At the HSE06 level, the Mg–Be complex (Mg(B)–Be(B)) in h-BN [P6₃/mmc] (remark: Be_B–Mg_B(-2) has rearranged away from the named sites) shows a binding energy of the complex for Be(B)⁻ + Mg(B)⁻ ⇌ (Be(B)–Mg(B))²⁻ (positive = bound) of 0.03 eV.